Simulation summary

formula; space group; case; method; result
PtPdTe4; P21/c; (001) surface, 13.3 Å film; LDA; work function 4.83 eV
C54 titanium digermanide(100) slab; Fddd, no. 70; film thickness 5.0 Å; r2SCAN; density of states within about 0.2 eV of the Fermi level 0.659 states/eV per atom
Sn₃SrBa₂O₉; P3̄m1, no. 164; -; PBE; "density 6.616 g/cm³; mean distance to the nearest neighbour 2.249 Å; lattice constant a 5.890 Å; lattice constant c 7.205 Å; mean distance from Sn to its 6 nearest neighbours 2.082 Å"
Cd₂EuAs₂; P3̄m1, no. 164; substitutional yttrium on the europium site, 1 of 6 replaced; PET-OMat-S (machine-learned potential); substitution energy 0.54 eV